{"compound": "Si(001) surface with a 2×1 surface unit cell and H termination", "system": "reaction Si3H8(g) + H* → Si2H5* + SiH4(g) (exchange with a surface group; the molecule's Si atom gives one of its own H atoms to the leaving group, and takes the surface's) at a surface Si atom, periodic surface cell, 2.36 nm²", "method": "transition-state theory on HSE06-D3(BJ)//r2SCAN+rVV10", "remark": "not checked against measurements", "log₁₀ of the rate of crossing the barrier from the gas, per free site, in s⁻¹, at p = 1 Torr and T = 400 °C": -6.4, "log₁₀ of the rate of crossing the barrier from the gas, per free site, in s⁻¹, at p = 1 Torr and T = 600 °C": -4.6, "log₁₀ of the rate of crossing the barrier from the gas, per free site, in s⁻¹, at p = 1 Torr and T = 800 °C": -3.4, "log₁₀ of the rate of crossing the barrier from the gas, per free site, in s⁻¹, at p = 1 Torr and T = 1000 °C": -2.6, "log10 of the rate coefficient in s⁻¹ for crossing the barrier out of the adsorbed state at 400 °C": 1.0, "log10 of the rate coefficient in s⁻¹ for crossing the barrier out of the adsorbed state at 600 °C": 3.7}